Simulation summary

cubic F (I-43m) by rVV10 => calculated band gap Eg 2.81 eV
tetragonal Cu₉GeHg₂ (P4/mmm) by HISS => calculated band gap Eg 0.00 eV